DFT results

clean NiAl(110), O atom (bonded to N, and to Al of the surface) of intact adsorbed N2O, adsorption density 1.08 nm⁻² by r²SCAN+rVV10 (remark: at best metastable, as a reacted form is lower) → O-N bond distance 1.37 Å, length of the O-Al bond to the substrate 1.82 Å, height z (z = 0 at the top heavy atom of the adsorbate-free surface) 1.8 Å